- Cd4HgZnS6 (P3m1), neutral S vacancy (site 1 of 6), 36-atom cell, from the pure elements: PET-OMat-S (machine-learned potential) defect formation energy 2.77 eV
- FeRuP₄ (P2/m, no. 10), (110)-oriented surface, 7.3 Å thick: HISS (remark: doubtful: it includes the strain energy of another functional's geometry) surface energy 2.04 J/m²
- NbRb₃SeSTe₂ (Cm, no. 8): LDA mean electron mass 0.91 electron masses
- AlRh₈ (I4/mmm, no. 139), neutral missing Rh atom (next to 1 Al and 11 Rh), 27 atoms/cell: HSE06 density of states within about 0.4 eV of the Fermi level 0.994 states/eV per atom